First-principles data

amorphous Si3N4 film surface with NH2 and NH site densities of 4.3 and 4.3 nm⁻², respectively, reaction [CHO2]* + Mo(CO)6 → [CHO2]Mo(CO)5* + CO at a full inhibitor layer of HCOOH (bound by HCOOH + NH2* → CHO2* + NH3; 4.3 per nm²), at a gas pressure of 10 Pa, in a 1.16 nm² simulation cell; transition-state theory on HSE06-D3(BJ)//r2SCAN+rVV10 (remark: not checked against measurements; its edge-sharing tetrahedra may be unusually reactive; one patch of a glass that a learned potential made; the separated products may be too high; the slab has a lower form; with estimated vibrations); log10 of the first-order rate constant for desorption of the gaseous product in s⁻¹ at 250 °C: 12.9
α-cristobalite SiO2(101) with 4.9 Si-H per nm², reaction Si-H* + HfCl4 → Si-Cl* + HfHCl3, 1.63 nm² cell, gas at 10 Pa; transition-state theory on ωB97M-V//r2SCAN+rVV10 (remark: not checked against measurements); log10 of the first-order rate constant for desorption of the gaseous product in s⁻¹ at 250 °C: 12.6
TiN(111) capped by 1 ML O in the next-layer N positions, with one in three O bearing H, reaction [C5H13O2Si]* + Ru(tmm)(CO)3 → [C5H13O2Si]Ru(tmm)(CO)2* + CO (Ru(tmm)(CO)3 = tricarbonyl(trimethylenemethane)ruthenium) at a full inhibitor layer of trimethoxy(propyl)silane (bound by Si(nPr)(OMe)3 + H* → SiC5H13O2* + CH4O; 1.8 per nm²), at a gas pressure of 10 Pa, in a 1.62 nm² simulation cell; transition-state theory on r2SCAN+rVV10 (remark: not checked against measurements; with estimated vibrations); log10 of the first-order rate constant for desorption of the gaseous product in s⁻¹ at 250 °C: 11.9; log10 of the reaction probability at 250 °C: -19.3
hydroxylated monoclinic ZrO2(-111), with 4.5 bridging OH per nm², reaction C6H11O* + H* → C6H12O at a full inhibitor layer of 3-hexyne (bound by hexyne + H* → C6H11*; 3.0 per nm²), 1.33 nm² cell; transition-state theory on r2SCAN+rVV10 (remark: this method missed its lab check on layers' densities and losses); log10 of the first-order rate constant for desorption of the gaseous product in s⁻¹ at 250 °C: 7.8
clean (111) facet of Pt, reaction [C6H6N]H* + Hf(NMe2)4 → [C6H6N]Hf(NMe2)3* + HNMe2 (Hf(NMe2)4 = tetrakis(dimethylamido)hafnium) at a full inhibitor layer of aniline (bound by aniline → aniline*; 1.8 per nm²), at a gas pressure of 10 Pa, in a 1.67 nm² simulation cell; transition-state theory on r2SCAN+rVV10 (remark: not checked against measurements; with estimated vibrations); log10 of the first-order rate constant for desorption of the gaseous product in s⁻¹ at 250 °C: 7.3; log10 of the reaction probability at 250 °C: -4.1
amorphous Al2O3 with 7.2 OH per nm², reaction C4H11OSi* + H* → C4H12OSi at a full inhibitor layer of butylsilane (bound by SiH3(nBu) + H* → SiC4H11* + H2; 2.7 per nm²), 1.11 nm² cell; transition-state theory on r2SCAN+rVV10 (remark: this method missed its lab check on layers' densities and losses; one patch of a glass that a learned potential made; the reference surface relaxed to a lower form; the slab has a lower form); log10 of the first-order rate constant for desorption of the gaseous product in s⁻¹ at 250 °C: 6.6
a-TiO2 with a surface OH coverage of 4.1 per nm², reaction C6H6N* + H2 → aniline + H* at a full inhibitor layer of aniline (bound by aniline + OH* → C6H6N* + H2O; 2.7 per nm²), at a gas pressure of 10 Pa, in a 1.46 nm² simulation cell; transition-state theory on r2SCAN+rVV10 (remark: this method missed its lab check on layers' densities and losses; one patch of a glass that a learned potential made); log10 of the first-order rate constant for desorption of the gaseous product in s⁻¹ at 250 °C: 7.5; log10 of the reaction probability at 250 °C: -13.0
2×1 reconstruction of the Si0.5Ge0.5 (100) surface terminated with one chlorine per dimerized atom, reaction Cl* + SiHCl3 → H* + SiCl4, at a gas pressure of 10 Pa, in a 1.22 nm² simulation cell; transition-state theory on ωB97M-V//r2SCAN+rVV10 (remark: not checked against measurements; one random arrangement of the alloy); log10 of the first-order rate constant for desorption of the gaseous product in s⁻¹ at 250 °C: 13.0